According to DFT (LDA), Al₃BSb₄ (No. 160) has an electronic DOS in a window of about ±0.2 eV centered on the Fermi energy of 0.029 states/eV per atom.